Computed values

α-cristobalite SiO2(101) with 4.9 single silanols per nm², band of the O-H stretch of weakly hydrogen-bonded OH bonded to Si (one mode per cell) at the reacting site after the step O-SiMe3* + Sn(NMe2)4 → O-Sn(NMe2)3* + SiMe3(NMe2) (earlier: SiMe3(NMe2) binds at O-H and loses NMe2 as HNMe2), 1.6 nm² cell by rev-vdW-DF2 (remark: not checked against measurements; the product may have lower forms) -> IIR per cell (E ⊥ surface) 4.4 km/mol